DFT results

LAK on r2SCAN geometries run on amorphous InGaZnO4, In atom (neighbours O at 2.15, 2.17, 2.23 and 2.25 Å; nearest metal Ga at 2.96 Å; 3.87 Å from the defect) with the most spin in its sphere at an O vacancy holding one H (charge 0; as H on metal; the missing O was bonded to 2 In and 1 Ga; nearest metals Ga at 2.1 Å, Ga at 2.3 Å, In at 2.5 Å, In at 2.7 Å and In at 3.4 Å) (remark: a learned potential made the glass; it may ionize in a larger cell; this form is never the stable one in HSE06) finished: s contribution to the local spin moment in the PAW sphere = 0.218 electrons, p component of the local spin magnetization in the PAW sphere = 0.053 electrons, spin-up minus spin-down d occupation in the atom's PAW sphere = -0.007 electrons